DFT results

According to MS1, Mg<sub>2</sub>BC<sub>2</sub> (space group I4/mmm) (remark: doubtful: the cell and its end members may not have kept one structure) has an energy of mixing from Mg2C3 and Mg2B3 in the C2/m structure of -160.2 meV/atom.